Calculated properties

crystal & system & method & remark & result \\
\hline
amorphous SiO2 & reaction Si-O + HF → Si-F + H-O of one molecule with one Si-O bond, at the bond with the lowest transition state found & r²SCAN+rVV10 & barely checked against measurements; a learned potential made the glass; probably about 0.2 eV too low, to judge by coupled cluster on molecules & energy barrier relative to the most stable pre-reaction complex at the bond 0.90 eV \\
dimerized Si(100)-(2×1), θ(H) = 1 ML, one H on every dimer atom & reaction Si-H* + SiMe3Cl → Si-SiMe3* + HCl (ligand exchange on a hydrogen-ended surface), 1.18 nm² supercell & ωB97M-V//r²SCAN+rVV10 & not checked against measurements & E$_a$ from the adsorbed state 2.07 eV; transition-state energy relative to the separated reactants 1.67 eV; energy barrier of the reverse surface reaction, from adsorbed products 0.92 eV; overall activation energy, largest rise from any state to a later one, with desorption included 2.07 eV \\